Computed values

At the HSE level, a (10-10) slab of NbAu2 in P6/mmm, no. 191 (16.0 Å film) (remark: doubtful: it includes the strain energy of another functional's geometry) shows an E_surf of 2.14 J/m^2.